Calculated properties

formula  symmetry  system  functional  remark  result
HfTi5C3N3  Pm  neutral C vacancy (site 2 of 3), 24-atom cell, from the pure elements  PET-OMAD-S (machine-learned potential)  -  ΔE_f 1.50 eV
iridium ditelluride  C2/m  (001)-oriented surface, 9.0 Å thick film  DFT (PBE)  -  mean NN distance 2.604 angstrom; film thickness t from the outermost nuclear positions 7.834 angstrom; minimum atomic pair distance r_min 2.529 angstrom
Sn3Ge3N8  P-6  C substituting for N (next to 1 Ge and 2 Sn), 1 in 16  HSE06@PBE  -  calculated maximum bandgap in the neighbourhood of the Fermi energy 1.747 eV; calculated energy gap between occupied and unoccupied states 1.747 eV; net spin magnetic moment per cell 1 μ_B; largest single-site spin moment (m_max) 0.241 μ_B
ordered WSe1.5Te0.5  C2/m  2D slab, 1 ML  HSE06@PBE  doubtful  IP 4.94 eV
K2AgAs  Cmcm  -  SevenNet-l3i5 (machine-learned potential)  -  formation enthalpy -0.43 eV per atom
ordered In0.6Ga0.4Te0.6Se0.4  C2/m  -  DFT (PBE)  -  formation enthalpy -0.31 eV per atom
ruthenium  -  (0001)-oriented surface, 4.3 Å thick film  DFT (PBE)  -  mean NN distance 2.528 angstrom; film thickness t from the outermost nuclear positions 1.981 angstrom; minimum atomic pair distance r_min 2.528 angstrom
HfWN2  P-6m2  -  DFT (PBE)  -  electronic density of states near the Fermi level (within about 0.4 eV) 0.192 states/eV per atom; polycrystalline shear modulus in the Voigt-Reuss-Hill approximation 195.8 GPa; isotropic Young's modulus in the Voigt–Reuss–Hill (VRH) scheme 482.2 GPa; stiffness matrix element C11 566.4 GPa; stiffness matrix element C12 177.6 GPa; stiffness matrix element C13 149.2 GPa
BeGePAs  R3m  (11-20)-oriented surface, 5.7 Å thick film  DFT (PBE)  doubtful  electronic density of states near the Fermi level (within about 0.2 eV) 0.259 states/eV per atom
marcasite iron disulfide  Pnnm  Se on the S site, on 1 of 16 sublattice sites  HSE06 hybrid DFT  -  calculated maximum bandgap in the neighbourhood of the Fermi energy 2.292 eV; calculated energy gap between occupied and unoccupied states 2.292 eV
bismuth oxyselenide  I4/mmm  N on the O site, on 1 of 10 sublattice sites  DFT (PBE)  doubtful: the moment doesn't fit the electron count, so bands are partly filled on this k-mesh  net spin magnetic moment per cell 0.732 μ_B; largest single-site spin moment (m_max) 0.197 μ_B
LaScTe  P4/nmm  (100) surface, 11.1 Å film  DFT (PBE)  -  surface energy σ 0.81 J/m^2
α-sodium disulfide  -  (10-10)-oriented surface, 17.7 Å thick film  HSE06 hybrid DFT  -  IP 4.43 eV
Ni3PdGe2Si2  Pm  -  DFT (PBEsol)  -  electronic density of states near the Fermi level (within about 0.4 eV) 0.304 states/eV per atom; mixing energy relative to Ni2GeSi and Pd2GeSi in the Pmc21 structure 16.40 meV/atom
GaAl4P4As  R3m  (11-20) surface, 7.8 Å film  SCAN  -  IP 5.86 eV
GaAsP2Se6  R3  2D slab, 1 ML  optB88-vdW  -  EA 4.48 eV
PdAu  R-3m  (11-20)-oriented surface, 9.9 Å thick film  DFT (PBE)  -  electron work function 5.03 eV
zirconium germanate  P4/nbm  Bi on the Ge site, on 1 of 4 sublattice sites  r2SCAN+D3(BJ)-ATM  -  net spin magnetic moment per cell 1 μ_B; largest single-site spin moment (m_max) 0.137 μ_B
Hf3S5Se  Cm  -  vdW-DF-cx  doubtful: it includes the strain energy of another functional's geometry  formation enthalpy -1.73 eV per atom
In2GaAlSb3As  Pmm2  -  DFT-LDA  -  mass per unit volume 5.420 g/cm3; mean NN distance 2.605 angstrom; lattice parameter along the a axis 4.355 angstrom; lattice parameter b 8.762 angstrom; unit-cell parameter c 6.155 angstrom; mean bond length at the Sb site for 4-fold coordination 2.710 angstrom
Au3CuSn4  P2/m  -  PET-OMAD-S (machine-learned potential)  -  B_0 85 GPa
Mn3Pt  P63/mmc  (0001) surface, 4.0 Å film  r2SCAN meta-GGA  doubtful  electron work function 5.20 eV
Ga3Al3P2As4  P3m1  -  PBE+D3(BJ)  -  calculated maximum bandgap in the neighbourhood of the Fermi energy 1.106 eV; calculated energy gap between occupied and unoccupied states 1.106 eV
ordered Cd0.5Hg0.5Br2  P-4m2  Ag on the Cd site, (001)-oriented, in-plane biaxial strain of +2%, 1 of 4 sites doped  PBE+D3(BJ)  doubtful: the moment doesn't fit the electron count, so bands are partly filled on this k-mesh  net spin magnetic moment per cell 0.843 μ_B; largest single-site spin moment (m_max) 0.166 μ_B
CuAu-ordered In0.5Ga0.5Sb  -  -  DFT (PBE)  -  maximum zone-centre phonon frequency ω_max of the modelled cell 187.4 cm-1; mixing energy relative to InSb and GaSb in the F-43m structure 15.27 meV/atom
Hf2TiSe6  R-3  2D slab, 1 ML  PBE+D3(BJ)  -  EA 5.20 eV
In5N2As3  R3m  (11-20)-oriented surface, 7.9 Å thick film  r2SCAN meta-GGA  -  IP 5.11 eV
ordered Ba1.5Sr0.5Bi  Immm  (100)-oriented surface, 8.0 Å thick film  DFT (PBEsol)  -  electron work function 1.62 eV
Mg2CdZnS4  R-3m  -  HSE03  -  calculated maximum bandgap in the neighbourhood of the Fermi energy 2.143 eV; calculated energy gap between occupied and unoccupied states 2.143 eV
Fe2B  I4/mcm  (101) surface, 4.8 Å film  DFT (PBEsol)  -  electronic density of states near the Fermi level (within about 0.2 eV) 0.820 states/eV per atom; spin polarization near E_F -45.93 %; largest single-site spin moment (m_max) 2.265 μ_B
RhCo4  Immm  (010)-oriented surface, 7.0 Å thick film  DFT (PBEsol)  -  magnetic moment per atom 1.54 μB/atom
InTe  P63/mmc  sheet, 1 layer  r2SCAN meta-GGA  -  IP 5.67 eV